Calculated properties

Fd-3m ZrW2(111) on P42/mnm ZnF2(101)
functional: r2SCAN+rVV10
closest atomic contact across the interface: 2.08 angstrom
interface dipole barrier: -1.19 eV

Nb2Se3 (10-1)/BaSe (100) Schottky contact
functional: r2SCAN+rVV10 with HSE06 band edges
remark: this method failed a lab check: a barrier's change between two metals on one substrate
n-type SBH: 1.82 eV
p-type SBH: 0.85 eV

YScO3 (001) on top of Fe (110)
functional: r2SCAN+rVV10
remark: this method missed its lab check
static εzz of the film (z along the normal): 23.9

TaMoN (001) on top of CdZnTe2 (001) [zincblende (100)]
functional: r2SCAN+rVV10
closest atomic contact across the interface: 2.02 angstrom
interface dipole barrier: -0.77 eV

CaCl2 (100)/BaTe2 (112) stack
functional: r2SCAN+rVV10 with HSE06 band edges
valence band offset of the film with respect to the substrate: -3.62 eV
conduction band offset of the film with respect to the substrate: 2.35 eV

TaN (110)/MoSe2 monolayer junction
functional: r2SCAN+rVV10 with HSE06 band edges
remark: this method failed a lab check: a barrier's change between two contacts, against spectra
n-type SBH: 0.591 eV
p-type SBH: 1.214 eV

YSe (100)/LaOBr (001) Schottky contact
functional: r2SCAN+rVV10 with HSE06 band edges
remark: this method failed a lab check: a barrier's change between two metals on one substrate
n-type SBH: 0.40 eV
p-type SBH: 4.63 eV

Si(001)/SiO2 interface with interstitial K, graded model, at a coverage of 0.42 × 10¹⁴ atoms cm⁻²
functional: r2SCAN
remark: includes band bending; an idealized interface; this method failed its lab check
ΔV_dopant (electron energy, SiO2 − Si): -1.05 eV

two-layer AgIO3
functional: r2SCAN+rVV10
work of separation: 0.708 J/m2
ks: 45.8 GPa/nm
interlayer distance between facing atomic planes: 2.491 angstrom

interface between Bi (0001) and Mg2SiO4 (100)
functional: r2SCAN+rVV10
remark: this method failed a lab check: a work of adhesion's change between two substrates
work of separation: 0.39 J/m2
work of adhesion Wad (at most 2γ_metal): 0.39 J/m2
wetting angle: 75 deg

MgTi2O5 (110) on top of AlN (11-20)
functional: r2SCAN+rVV10
work of separation: 2.16 J/m2
closest atomic contact across the interface: 1.81 angstrom
interface dipole barrier: -0.68 eV

N-terminated diamond (110) contacted by TaPd2
functional: r2SCAN with HSE06 band edges
remark: this method failed its lab check
n-type SBH: 2.72 eV
p-type SBH: 2.58 eV

interface between Sn (100) and ThO2 (110)
functional: r2SCAN+rVV10
remark: this method failed a lab check: a work of adhesion's change between two substrates
work of separation: 0.87 J/m2
work of adhesion Wad (at most 2γ_metal): 0.87 J/m2
wetting angle: 63 deg

Pnma Mg2SiO4(101) on I4/mmm Ba2ZnN2(001)
functional: r2SCAN+rVV10
work of separation: 1.77 J/m2
closest atomic contact across the interface: 1.96 angstrom
interface dipole barrier: 1.71 eV

GeS (100)/SiSe2 (100) stack
functional: r2SCAN+rVV10 with HSE06 band edges
valence band offset of the film with respect to the substrate: 1.14 eV
conduction band offset of the film with respect to the substrate: 0.17 eV

ZnTe (110) contacted by NbSi2
functional: r2SCAN with HSE06 band edges
remark: this method failed a lab check: a barrier's change between two contacts on one III–V crystal; this method failed a lab check: a barrier's change between two nitrides or other such compounds on Si or Ge
n-type SBH: 1.06 eV
p-type SBH: 0.90 eV

BeS (110)/Sn2S3 (001) stack
functional: r2SCAN+rVV10 with HSE06 band edges
valence band offset of the film with respect to the substrate: -1.28 eV
conduction band offset of the film with respect to the substrate: 1.58 eV

CuSi on amorphous HfO2
functional: r2SCAN with HSE06 band edges
remark: a learned potential made the glass; doubtful
p-type SBH: 3.952 eV

ZnCN2 (110) on top of La2SiO5 (100)
functional: r2SCAN+rVV10
work of separation: 0.87 J/m2
closest atomic contact across the interface: 1.93 angstrom
interface dipole barrier: 1.81 eV

interface between Na (110) and diamond-structured C (001)
functional: r2SCAN+rVV10 with HSE06 band edges
n-type SBH: 3.84 eV

AlSb (110) contacted by Co
functional: r2SCAN with HSE06 band edges
remark: this method failed a lab check: a barrier's change between two contacts on one III–V crystal; this method failed a lab check: a barrier's change between two nitrides or other such compounds on Si or Ge
n-type SBH: 0.94 eV
p-type SBH: 0.63 eV

NbGa3 (101)/RbSmS2 (0001) Schottky contact
functional: r2SCAN+rVV10 with HSE06 band edges
remark: this method failed a lab check: a barrier's change between two metals on one substrate; 4f levels left out
n-type SBH: 2.83 eV
p-type SBH: 0.26 eV

Pm-3n W(111) on P-3m1 BaMg2Sb2(0001)
functional: r2SCAN+rVV10
remark: this method failed a lab check: work of separation
work of separation: 2.49 J/m2

crystalline HfZrN2/amorphous Al2O3 gate stack, with 2 interfacial O atoms per nm²
functional: r2SCAN
remark: a learned potential made the glass; this method failed its lab check
effective metal work function: 3.752 eV

ZnO (0001) contacted by ScIn3
functional: r2SCAN
specific interface energy γi: -2.44 J/m2

SiO2 (100) [I-42d] on top of Fe (110)
functional: r2SCAN+rVV10
remark: this method missed its lab check
clamped-ion relative permittivity of the film in the thickness direction: 2.20

InGaP2 (001) contacted by Zr5Si3
functional: r2SCAN with HSE06 band edges
remark: this method failed a lab check: a barrier's change between two contacts on one III–V crystal; this method failed a lab check: a barrier's change between two nitrides or other such compounds on Si or Ge
n-type SBH: 0.79 eV
p-type SBH: 0.94 eV

AgCuS (010)/RuS2 (100) stack
functional: r2SCAN+rVV10 with HSE06 band edges
valence band offset of the film with respect to the substrate: 1.20 eV
conduction band offset of the film with respect to the substrate: 0.58 eV

amorphous La0.8Ti0.2O1.37N0.15 on a 4H-SiC substrate
functional: r2SCAN with hybrid band edges
remark: a learned potential made the glass
hole tunneling barrier: 1.188 eV

In0.625Ga0.375As0.6875P0.3125–InP heterointerface (substrate: InP(001))
functional: HSE06 with spin–orbit coupling
conduction band offset of the second layer with respect to the first layer: 0.232 eV
valence band offset of the first layer with respect to the second layer: 0.342 eV
calculated energy gap of the first layer: 0.810 eV
calculated energy gap of the second layer: 1.384 eV

NbGe2 on Si(001)
functional: r2SCAN
specific interface energy γi: 1.09 J/m2

Ti2AlN (0001) on top of Pt (111)
functional: r2SCAN+rVV10
work of separation: 6.59 J/m2
closest atomic contact across the interface: 2.39 angstrom
Φ(film) − Φ(substrate): -0.93 eV